Simulation summary

NiRb2Br6 (Fm-3m) was studied in r²SCAN+U+rVV10, where its nearest neighbours (Ni–Br) equals 2.44 Å and its nearest neighbours (Rb–Br) equals 3.59 Å. Pt2Zn (P2/m) was studied in r2SCAN meta-GGA, where its nearest neighbours (Pt–Zn) equals 2.60 Å. Within r²SCAN+rVV10, K2LiTmCl6 (P21/c) is found to have a nearest neighbours (Li–Cl) of 2.54 Å, a nearest neighbours (Tm–Cl) of 2.58 Å and a nearest neighbours (K–Cl) of 3.12 Å. NpBiK2O6 (Fm-3m) was studied in r2SCAN meta-GGA, where its nearest neighbours (Np–O) equals 2.02 Å, its nearest neighbours (Bi–O) equals 2.31 Å and its nearest neighbours (K–O) equals 3.06 Å. AgCo2Sc3 (P4/mmm) was studied in r2SCAN meta-GGA, where its nearest neighbours (Sc–Co) equals 2.69 Å and its nearest neighbours (Sc–Ag) equals 2.99 Å. Cu2PtMg3 (P-3m1) was studied in r2SCAN meta-GGA, where its nearest neighbours (Mg–Pt) equals 2.70 Å and its nearest neighbours (Mg–Cu) equals 2.71 Å. Within r2SCAN meta-GGA, Al3Ga8Sr3 (Immm) is found to have a nearest neighbours (Ga–Al) of 2.65 Å, a nearest neighbours (Ga–Ga) of 2.65 Å and a nearest neighbours (Sr–Ga) of 3.19 Å. AuAgCa2P2 (P-6m2) was studied in r2SCAN meta-GGA, where its nearest neighbours (Ag–P) equals 2.48 Å, its nearest neighbours (Au–P) equals 2.48 Å and its nearest neighbours (Ca–Au) equals 3.16 Å. Within r2SCAN meta-GGA, Ca4SiP (I41/amd) is found to have a nearest neighbours (Ca–P) of 3.02 Å and a nearest neighbours (Ca–Si) of 3.02 Å. SnTi4S8 (R-3m) was studied in r2SCAN meta-GGA, where its nearest neighbours (Ti–S) equals 2.43 Å and its nearest neighbours (Sn–S) equals 2.78 Å. Mg2NbMoO6 (R3) was studied in r²SCAN+U, where its nearest neighbours (Nb–O) equals 1.95 Å, its nearest neighbours (Mg–O) equals 2.00 Å and its nearest neighbours (Mo–O) equals 2.10 Å. Within r2SCAN meta-GGA, Ba3Zn4Sn2 (C2/m) is found to have a nearest neighbours (Zn–Zn) of 2.63 Å, a nearest neighbours (Zn–Sn) of 2.72 Å and a nearest neighbours (Ba–Zn) of 3.59 Å. Within r²SCAN+rVV10, C8H8N4O2 (P-1) is found to have a nearest neighbours (H–O) of 1.00 Å, a nearest neighbours (H–N) of 1.02 Å, a nearest neighbours (C–H) of 1.08 Å, a nearest neighbours (C–O) of 1.25 Å, a nearest neighbours (C–N) of 1.31 Å and a nearest neighbours (C–C) of 1.38 Å. TaSr2KO5 (Immm) was studied in r2SCAN meta-GGA, where its nearest neighbours (Ta–O) equals 2.00 Å, its nearest neighbours (Sr–O) equals 2.45 Å and its nearest neighbours (K–O) equals 3.03 Å. Ga8Cu3Ca3 (Immm) was studied in r2SCAN meta-GGA, where its nearest neighbours (Cu–Ga) equals 2.53 Å, its nearest neighbours (Ca–Cu) equals 3.05 Å and its nearest neighbours (Ca–Ga) equals 3.06 Å. Within r²SCAN+rVV10, HoPr2K3S6 (C2/m) is found to have a nearest neighbours (Ho–S) of 2.76 Å, a nearest neighbours (Pr–S) of 2.87 Å and a nearest neighbours (K–S) of 3.16 Å. SrEuCu2Se2F2 (P4mm) was studied in r2SCAN meta-GGA, where its nearest neighbours (Sr–F) equals 2.47 Å, its nearest neighbours (Eu–F) equals 2.49 Å and its nearest neighbours (Cu–Se) equals 2.51 Å. Within r2SCAN meta-GGA, Ga2Pt4CrSc (P4/mmm) is found to have a nearest neighbours (Cr–Pt) of 2.72 Å, a nearest neighbours (Pt–Ga) of 2.72 Å and a nearest neighbours (Sc–Pt) of 2.77 Å. Within r²SCAN+U, BiMo2F11 (Ibam) is found to have a nearest neighbours (Mo–F) of 1.99 Å and a nearest neighbours (Bi–F) of 2.34 Å. Within r²SCAN+rVV10, FeH3C4PO4 (Cc) is found to have a nearest neighbours (C–O) of 1.15 Å, a nearest neighbours (H–P) of 1.40 Å and a nearest neighbours (Fe–C) of 1.76 Å. Within r2SCAN meta-GGA, Pt5Pr (P6/mmm) is found to have a nearest neighbours (Pt–Pt) of 2.70 Å and a nearest neighbours (Pr–Pt) of 3.11 Å. Ga2Ir3Mg3 (Immm) was studied in r2SCAN meta-GGA, where its nearest neighbours (Ir–Ga) equals 2.55 Å and its nearest neighbours (Mg–Ir) equals 2.65 Å. Within r2SCAN meta-GGA, PtRh3Zr4 (Pm) is found to have a nearest neighbours (Zr–Rh) of 2.62 Å and a nearest neighbours (Zr–Pt) of 2.72 Å. Within r2SCAN meta-GGA, Pt6Sr2GeSi (C2/m) is found to have a nearest neighbours (Pt–Si) of 2.41 Å, a nearest neighbours (Pt–Ge) of 2.48 Å and a nearest neighbours (Sr–Pt) of 3.10 Å.